C₁₇H₁₉NO₂ in No. 4; r²SCAN+rVV10; first-neighbor distance r(H–N) 1.02 Å; first-neighbor distance r(C–H) 1.08 Å; first-neighbor distance r(C–O) 1.22 Å; first-neighbor distance r(C–N) 1.36 Å; nearest-neighbour C–C distance 1.38 Å
Zr2Se3 in P21/m; DFT-r2SCAN; first-neighbor distance r(Zr–Se) 2.66 Å
La4InBi in C2/c; DFT-r2SCAN; nearest-neighbour La–La distance 3.14 Å; nearest-neighbour In–In distance 3.24 Å; first-neighbor distance r(La–In) 3.35 Å; first-neighbor distance r(La–Bi) 3.42 Å
CaHfNi₂ in No. 123; DFT-r2SCAN; first-neighbor distance r(Hf–Ni) 2.64 Å; first-neighbor distance r(Ca–Ni) 3.10 Å
TiMo₂Si₆ in No. 21; DFT-r2SCAN; nearest-neighbour Si–Si distance 2.49 Å; first-neighbor distance r(Ti–Si) 2.54 Å; first-neighbor distance r(Mo–Si) 2.55 Å
BaLa₂Sb₂ in No. 127; r²SCAN+rVV10; first-neighbor distance r(La–Sb) 3.37 Å; first-neighbor distance r(Ba–Sb) 3.43 Å
monoclinic Nd₄Al₂O₉; DFT-r2SCAN; first-neighbor distance r(Al–O) 1.74 Å; first-neighbor distance r(Nd–O) 2.32 Å
AgGaCl5 in C2/c; r²SCAN+rVV10; first-neighbor distance r(Ga–Cl) 2.16 Å; first-neighbor distance r(Ag–Cl) 2.42 Å
Ba₂MgIn₄Al₃ in No. 115; DFT-r2SCAN; first-neighbor distance r(In–Al) 2.75 Å; first-neighbor distance r(Mg–In) 2.89 Å; first-neighbor distance r(Ba–Al) 3.63 Å
Ca₂IrGe₂ in No. 127; DFT-r2SCAN; nearest-neighbour Ge–Ge distance 2.55 Å; first-neighbor distance r(Ir–Ge) 2.59 Å; first-neighbor distance r(Ca–Ge) 2.89 Å
Ba₂PaVO₆ in No. 225; DFT-r2SCAN; first-neighbor distance r(V–O) 2.03 Å; first-neighbor distance r(Pa–O) 2.17 Å; first-neighbor distance r(Ba–O) 2.97 Å
Pd₆Au₃Ga in No. 11; DFT-r2SCAN; first-neighbor distance r(Pd–Ga) 2.51 Å; nearest-neighbour Pd–Pd distance 2.71 Å; first-neighbor distance r(Pd–Au) 2.74 Å